First-principles data

a calculation of effective masses (r²SCAN on HSE06's structure, without spin-orbit coupling) predicts that KInS₂ (R3̄m) has an effective hole mass m_h* along the direction of smallest mass of 0.63 m₀, an effective hole mass m_h* along the direction of largest mass of 6.68 m₀, a splitting between the top two valence bands at the VBM of 0.44 eV, a minimum same-k energy spacing from the lowest conduction band to the next near the conduction band minimum in r²SCAN of 1.98 eV and a minimum energy spacing between the highest and second-highest valence bands near the band edge of 0.00 eV. r²SCAN+rVV10 gives MgAl₂Te₄ (R3̄m) an effective hole mass m_h* along the direction of smallest mass of 1.15 m₀, a m*_DOS,h of 5.75 m₀, a splitting between the top two valence bands at the VBM of 0.18 eV, a minimum energy spacing between the highest and second-highest valence bands near the band edge of 0.00 eV and a magnitude of the exchange splitting of the valence band edge of 0.00 eV. a calculation of effective masses (r²SCAN on HSE06's structure, without spin-orbit coupling) gives Ba₂HfPoO₆ (Fm3̄m) an effective hole mass m_h* along the direction of smallest mass of 0.44 m₀, an effective hole mass m_h* along the direction of largest mass of 0.44 m₀, a splitting between the top two valence bands at the VBM of 1.96 eV, a minimum energy separation to the next conduction band for states near the CBM of 0.18 eV and a minimum energy spacing between the highest and second-highest valence bands near the band edge of 1.79 eV. a calculation of effective masses (r²SCAN on HSE06's structure, without spin-orbit coupling) gives AlSbO₄ (P2/c) an effective hole mass m_h* along the direction of smallest mass of 1.31 m₀, an effective hole mass m_h* along the direction of largest mass of 9.98 m₀, a splitting between the top two valence bands at the VBM of 0.38 eV, a minimum energy separation to the next conduction band for states near the CBM of 2.68 eV and a minimum energy spacing between the highest and second-highest valence bands near the band edge of 0.08 eV. a calculation of effective masses (r²SCAN on HSE06's structure, without spin-orbit coupling) gives Li3AuS2 (Ibam) an effective hole mass m_h* along the direction of smallest mass of 0.22 m₀, an effective hole mass m_h* along the direction of largest mass of 1.32 m₀, a splitting between the top two valence bands at the VBM of 0.40 eV, a minimum energy separation to the next conduction band for states near the CBM of 0.60 eV and a minimum energy spacing between the highest and second-highest valence bands near the band edge of 0.32 eV. a calculation of effective masses (r²SCAN on HSE06's structure, without spin-orbit coupling) gives Ba₂HfSnO₆ (P4/mmm) an effective hole mass m_h* along the direction of smallest mass of 1.42 m₀, an effective hole mass m_h* along the direction of largest mass of 2.51 m₀, a splitting between the top two valence bands at the VBM of 0.00 eV, a minimum energy separation to the next conduction band for states near the CBM of 0.97 eV, a minimum energy spacing between the highest and second-highest valence bands near the band edge of 0.00 eV and an energy separation between the CBM and the opposite-spin conduction band edge of 0.00 eV. a calculation of effective masses (r²SCAN on HSE06's structure, without spin-orbit coupling) predicts that ilmenite-type MgSnO₃ (R3̄) has an effective hole mass m_h* along the direction of smallest mass of 2.36 m₀, an effective hole mass m_h* along the direction of largest mass of 3.39 m₀, a splitting between the top two valence bands at the VBM of 0.17 eV, a minimum energy separation to the next conduction band for states near the CBM of 3.25 eV and a minimum energy spacing between the highest and second-highest valence bands near the band edge of 0.00 eV. a calculation of effective masses (r²SCAN on HSE06's structure, without spin-orbit coupling) gives LaGaN₂ (I4̄2d) an effective hole mass m_h* along the direction of smallest mass of 0.88 m₀, an effective hole mass m_h* along the direction of largest mass of 2.88 m₀, a splitting between the top two valence bands at the VBM of 0.50 eV, a minimum energy separation to the next conduction band for states near the CBM of 0.83 eV and a minimum energy spacing between the highest and second-highest valence bands near the band edge of 0.35 eV.